Simulation summary

## Ti4W2C3As3 (space group No. 15)
r²SCAN results
Ti 3d contribution to N(E_F) in states per eV per Ti atom: 0.52
W 5d contribution to N(E_F) in states per eV per W atom: 0.46
C 2p contribution to N(E_F) in states per eV per C atom: 0.053
As 4s contribution to N(E_F) in states per eV per As atom: 0.009
As 4p contribution to N(E_F) in states per eV per As atom: 0.086

## GdNiBC (space group No. 129)
r²SCAN results
Gd 5d contribution to N(E_F) in states per eV per Gd atom: 0.21
Gd 4f contribution to N(E_F) in states per eV per Gd atom: 0.012
Ni 3d contribution to N(E_F) in states per eV per Ni atom: 0.27
B 2p contribution to N(E_F) in states per eV per B atom: 0.11
C 2p contribution to N(E_F) in states per eV per C atom: 0.085

## TiSnAs (space group No. 129)
r²SCAN results
Ti 3d contribution to N(E_F) in states per eV per Ti atom: 1.05
Sn 5s contribution to N(E_F) in states per eV per Sn atom: 0.046
Sn 5p contribution to N(E_F) in states per eV per Sn atom: 0.42
As 4s contribution to N(E_F) in states per eV per As atom: 0.012
As 4p contribution to N(E_F) in states per eV per As atom: 0.16

## NaAu2Ga4 (space group No. 62)
r²SCAN results
Au 5d contribution to N(E_F) in states per eV per Au atom: 0.072
Ga 4s contribution to N(E_F) in states per eV per Ga atom: 0.063
Ga 4p contribution to N(E_F) in states per eV per Ga atom: 0.27

## MgAu6In (space group No. 139)
r²SCAN results
Au 5d contribution to N(E_F) in states per eV per Au atom: 0.088
In 5s contribution to N(E_F) in states per eV per In atom: 0.15
In 5p contribution to N(E_F) in states per eV per In atom: 0.48

## LaPd4Sb (space group No. 65)
r²SCAN results
La 5d contribution to N(E_F) in states per eV per La atom: 0.54
La 4f contribution to N(E_F) in states per eV per La atom: 0.046
Pd 4d contribution to N(E_F) in states per eV per Pd atom: 0.26
Sb 5s contribution to N(E_F) in states per eV per Sb atom: 0.082
Sb 5p contribution to N(E_F) in states per eV per Sb atom: 0.40

## BaPdIn (space group No. 57)
r²SCAN results
Ba 5d contribution to N(E_F) in states per eV per Ba atom: 0.57
Pd 4d contribution to N(E_F) in states per eV per Pd atom: 0.15
In 5s contribution to N(E_F) in states per eV per In atom: 0.055
In 5p contribution to N(E_F) in states per eV per In atom: 0.61

## Y2Pd2Zn15 (space group No. 166)
r²SCAN results
Y 4d contribution to N(E_F) in states per eV per Y atom: 1.09
Pd 4d contribution to N(E_F) in states per eV per Pd atom: 0.22
Zn 3d contribution to N(E_F) in states per eV per Zn atom: 0.009

## Yb2Zn17 (space group No. 166)
r²SCAN results
Yb 5d contribution to N(E_F) in states per eV per Yb atom: 0.83
Yb 4f contribution to N(E_F) in states per eV per Yb atom: 1.53
Zn 3d contribution to N(E_F) in states per eV per Zn atom: 0.007

## ordered W0.5Mo0.5C (space group No. 44)
r²SCAN results
W 5d contribution to N(E_F) in states per eV per W atom: 0.067
Mo 4d contribution to N(E_F) in states per eV per Mo atom: 0.086
C 2p contribution to N(E_F) in states per eV per C atom: 0.010

## La4SnSbN (space group No. 63)
r²SCAN+rVV10 results
N 2p contribution to N(E_F) in states per eV per N atom: 0.059

## Y4PTeS2 (space group No. 10)
r²SCAN results
Y 4d contribution to N(E_F) in states per eV per Y atom: 0.60
P 3p contribution to N(E_F) in states per eV per P atom: 0.067
Te 5s contribution to N(E_F) in states per eV per Te atom: 0.003
Te 5p contribution to N(E_F) in states per eV per Te atom: 0.095
S 3p contribution to N(E_F) in states per eV per S atom: 0.057

## WNi2 (space group Immm)
r²SCAN results
W 5d contribution to N(E_F) in states per eV per W atom: 0.66
Ni 3d contribution to N(E_F) in states per eV per Ni atom: 0.46

## Nb5Zn (space group No. 123)
r²SCAN results
Nb 4d contribution to N(E_F) in states per eV per Nb atom: 0.94
Zn 3d contribution to N(E_F) in states per eV per Zn atom: 0.027

## LaCo2SbAs (space group P4/nmm)
r²SCAN results
La 5d contribution to N(E_F) in states per eV per La atom: 0.33
La 4f contribution to N(E_F) in states per eV per La atom: 0.076
Co 3d contribution to N(E_F) in states per eV per Co atom: 0.55
Sb 5s contribution to N(E_F) in states per eV per Sb atom: 0.012
Sb 5p contribution to N(E_F) in states per eV per Sb atom: 0.22
As 4s contribution to N(E_F) in states per eV per As atom: 0.016

## Y7SbSe5 (space group No. 63)
r²SCAN+rVV10 results
Y 4d contribution to N(E_F) in states per eV per Y atom: 0.73
Sb 5s contribution to N(E_F) in states per eV per Sb atom: 0.008
Sb 5p contribution to N(E_F) in states per eV per Sb atom: 0.058
Se 4p contribution to N(E_F) in states per eV per Se atom: 0.059

## Zr4Rh5Ir (space group No. 12)
r²SCAN results
Zr 4d contribution to N(E_F) in states per eV per Zr atom: 0.34
Rh 4d contribution to N(E_F) in states per eV per Rh atom: 0.31
Ir 5d contribution to N(E_F) in states per eV per Ir atom: 0.33

## Nb3Fe8Ga (space group P3m1)
r²SCAN results
Nb 4d contribution to N(E_F) in states per eV per Nb atom: 1.16
Fe 3d contribution to N(E_F) in states per eV per Fe atom: 0.59
Ga 4s contribution to N(E_F) in states per eV per Ga atom: 0.024
Ga 4p contribution to N(E_F) in states per eV per Ga atom: 0.25

## Sr2MgZn4Si3 (space group No. 115)
r²SCAN results
Sr 4d contribution to N(E_F) in states per eV per Sr atom: 0.35
Zn 3d contribution to N(E_F) in states per eV per Zn atom: 0.011
Si 3p contribution to N(E_F) in states per eV per Si atom: 0.30

## BaIrZnAl2 (space group No. 123)
r²SCAN results
Ba 5d contribution to N(E_F) in states per eV per Ba atom: 1.04
Ir 5d contribution to N(E_F) in states per eV per Ir atom: 0.40
Zn 3d contribution to N(E_F) in states per eV per Zn atom: 0.009
Al 3p contribution to N(E_F) in states per eV per Al atom: 0.23

## CaCo2RhSi2 (space group No. 74)
r²SCAN results
Ca 3d contribution to N(E_F) in states per eV per Ca atom: 0.16
Co 3d contribution to N(E_F) in states per eV per Co atom: 0.76
Rh 4d contribution to N(E_F) in states per eV per Rh atom: 0.45
Si 3p contribution to N(E_F) in states per eV per Si atom: 0.21

## LaPdZn4 (space group No. 51)
r²SCAN results
La 5d contribution to N(E_F) in states per eV per La atom: 1.26
La 4f contribution to N(E_F) in states per eV per La atom: 0.14
Pd 4d contribution to N(E_F) in states per eV per Pd atom: 0.13
Zn 3d contribution to N(E_F) in states per eV per Zn atom: 0.009

## Ca2NiCoN2 (space group No. 136)
r²SCAN results
Ca 3d contribution to N(E_F) in states per eV per Ca atom: 0.069
Ni 3d contribution to N(E_F) in states per eV per Ni atom: 0.62
Co 3d contribution to N(E_F) in states per eV per Co atom: 0.19
N 2p contribution to N(E_F) in states per eV per N atom: 0.20

## LaIrBr (space group No. 164)
r²SCAN+rVV10 results
La 5d contribution to N(E_F) in states per eV per La atom: 0.10
La 4f contribution to N(E_F) in states per eV per La atom: 0.027
Ir 5d contribution to N(E_F) in states per eV per Ir atom: 0.46
Br 4p contribution to N(E_F) in states per eV per Br atom: 0.029